Simulation summary

r2SCAN predicts that trigonal Ga₆RhMg₂ in P3̄m1, no. 164 has a Rh 4d partial density of states at the Fermi level per eV per Rh atom of 0.47, a Ga 4s partial density of states at the Fermi level per eV per Ga atom of 0.088 and a Ga 4p partial density of states at the Fermi level per eV per Ga atom of 0.27. r2SCAN+rVV10 gives monoclinic Sn₂SrGeBr₈ in P2/m, no. 10 an E above hull of 57 meV atom⁻¹, an energy of cohesion of 3.17 eV per atom, a D_calc of 4.26 g/cm^3 and a formation energy per atom including spin-orbit coupling of -1.098 eV per atom. r2SCAN gives orthorhombic Mg₆LaSr₅ in Immm, no. 71 an atomic volume of 36.0 Å^3/atom. HSE06 gives triclinic FeLi₂TeO₆ in P1, no. 1 a size of the largest magnetic moment inside any iron atomic sphere of 3.40 Bohr magnetons and a size of the largest magnetic moment inside any oxygen atomic sphere of 0.13 Bohr magnetons. r2SCAN predicts that Pd5Te2 in C2/m has a calculated E_g (with SOC) of 0.00 eV. r2SCAN+rVV10 predicts that monoclinic In₂YGeTe₄ in P2/m, no. 10 has a DOS(E_F) (with SOC) of 0.37 per eV per atom. r2SCAN+rVV10 predicts that SnSb3Te6 in Cm has a stiffness coefficient c11 of 37.1 GPa, a stiffness coefficient c12 of 18.9 GPa, a stiffness coefficient c13 of 21.7 GPa, a stiffness coefficient c22 of 69.6 GPa, a stiffness coefficient c23 of 26.2 GPa and a stiffness coefficient c33 of 63.7 GPa. HSE06 predicts that monoclinic UMnSr₂O₆ in P2₁/c, no. 14 has a calculated energy gap of 2.42 eV. r2SCAN gives V2RuGa in F-43m a magnetization M of 0.69 μB per atom. r2SCAN gives tetragonal PdRu₅V₄ in P4/mmm, no. 123 a distance between the nearest vanadium and ruthenium atoms of 2.44 angstrom and a distance between the nearest ruthenium and palladium atoms of 2.81 angstrom. r2SCAN predicts that hexagonal WScC₂ in P6₃/mmc, no. 194 has an ε″ (interband, 3 eV) of 19 and an ε″ (interband, 5 eV) of 10. r2SCAN gives orthorhombic CuHf₂BaP₄ in Cmcm, no. 63 a lightness in the CIE L*a*b* color space of 73, an a* value of -1, a colour coordinate b* of 0.00 and a C* value in CIELAB color space of 1. r2SCAN+rVV10 predicts that tetragonal Sr₂BaSiO in P4/mmm, no. 123 has an average QTAIM charge of Ba of 1.18 e, an average QTAIM charge of Sr of 1.35 e, an average QTAIM charge of Si of -2.36 e and an average QTAIM charge of O of -1.53 e. r2SCAN+rVV10 predicts that rhombohedral YLa₃Tl₄S₈ in R3̄m, no. 166 has a density of states effective mass for electrons of 1.4 mₑ, a 300 K effective density of conduction-band states N_C of 4.2e+19 per cm³, a gap to the next-higher conduction band of 0.07 eV, an effective hole mass of 0.43 mₑ, a hole density-of-states effective mass of 0.45 mₑ and an effective density of states for holes at T = 300 K of 7.5e+18 per cm³. r2SCAN predicts that Zr7Zn in P4/mmm has a lightness in the CIE L*a*b* color space of 82, an a* value of 2, a colour coordinate b* of 6 and a C* value in CIELAB color space of 6. r2SCAN+rVV10 gives rhombohedral COS in R3m, no. 160 a Bader volume averaged over C sites of 11.0 Å³, a Bader volume averaged over O sites of 20.0 Å³ and a Bader volume averaged over S sites of 29.9 Å³. r2SCAN predicts that KH2PO4 in P21/c has an occupation n_2p per O atom of 5.1 and a barycentre of the filled part of the O 2p band referenced to the valence band edge E_v of -2.53 eV. r2SCAN predicts that orthorhombic ZnRuY₃ in Fmmm, no. 69 has a resistivity–mean free path product along the worst axis of 23.2 ×10⁻¹⁶ Ω m². r2SCAN gives orthorhombic Ca₃Si₅ in Fdd2, no. 43 a resistivity–mean free path product along the worst axis of 135 ×10⁻¹⁶ Ω m². r2SCAN gives LaMg5Ni in Cmcm a bulk modulus B_0 of 47 GPa. r2SCAN predicts that monoclinic ZrHf₃N in Cm, no. 8 (remark: metallic, and in good metals electrons carry most of the heat) has an electronic thermal conductivity at 300 K from the Wiedemann–Franz law (PBEsol) of 7.0 W/m-K, a bulk-to-shear modulus ratio of 1.93, a longitudinal elastic wave velocity (v_l) of 4.52 km s⁻¹, a sound velocity v_T (shear mode) of 2.50 km s⁻¹, an average sound velocity of 2.79 km s⁻¹, a T_D of 312 K and a minimum phonon thermal conductivity of 0.75 W/m-K. r2SCAN predicts that tetragonal Ru₂CaSiAs in I4mm, no. 107 has a Drude plasma energy ħΩ_p of 3.84 eV, an RMS Fermi velocity of 4.15 ×10⁵ m/s, a ρ_0λ product of 15.2 ×10⁻¹⁶ Ω m², a lowest plasma frequency ω_p of 3.71 eV, a maximum Drude plasma frequency of 4.08 eV and a resistivity × MFP along the best axis of 12.6 ×10⁻¹⁶ Ω m². r2SCAN gives orthorhombic SnAuYb in Imm2, no. 44 a stiffness coefficient c11 of 152 GPa, a stiffness coefficient c12 of 38.5 GPa, a stiffness coefficient c13 of 78.0 GPa, a stiffness coefficient c22 of 83.9 GPa, a stiffness coefficient c23 of 39.8 GPa and a stiffness coefficient c33 of 150 GPa. HSE06 predicts that triclinic C₂₀H₂₆N₁₀O₁₄ in P1̄, no. 2 has a calculated energy gap of 2.94 eV.